First-principles data

gas-phase reaction of Pt(CH₃)₂ with H₂S giving the oxidative-addition product PtH(CH₃)₂(SH) | ωB97X-D3(BJ) (remark: a species has a lower, rearranged form; the path may end in a higher isomer of the product) | reaction entropy change ΔS at 298 K and a pressure of 1 bar -143.1 J/(mol K) | zero-point vibrational energy contribution to the heat of reaction 11.6 kJ/mol
the gas-phase ligand exchange W((CH3)3CN)2(N(CH3)2)2 + Si2H6 → WH((CH3)3CN)2(N(CH3)2) + CH3N(CH3)SiH2SiH3 | ωB97X-D3(BJ) | reaction entropy change ΔS at 298 K and a pressure of 1 bar 27.2 J/(mol K) | zero-point vibrational energy contribution to the heat of reaction 3.5 kJ/mol